Computed values

Calculations on a surface Ni atom (bonded to 5 Si, and to Ga of the adsorbate; 0.1 Å below the adsorbate-free surface's top heavy atom) beside intact adsorbed GaEt3 on clean NiSi(010) (Pnma setting, b the shortest axis) (0.89 nm⁻² coverage) with r²SCAN on r²SCAN+rVV10 geometries (remark: the thin slab distorts; the surface is metastable, as it has a lower form; partly dissociated, with a bond stretched by over 18%; at best metastable, as a reacted form is lower) yield an initial-state Bader charge of Ni (no core hole) of -0.41 e and a final-state Bader charge of Ni, including the core-hole charge of -0.04 e.
With r²SCAN on r²SCAN+rVV10 geometries, we obtain for a surface Ni atom (bonded to H, 6 Al and 3 Ni, and to As of the adsorbate; level with the adsorbate-free surface's top heavy atom; one of 2 alike) beside reacted AsH3 (split into AsH (on Al and Ni) and 2 × H (on Ni)) on clean (110) surface of NiAl (1.08 nm⁻² coverage) (remark: other products may be lower) an initial-state Bader charge of Ni (no core hole) of -1.13 e and a final-state Bader charge of Ni, including the core-hole charge of -0.49 e.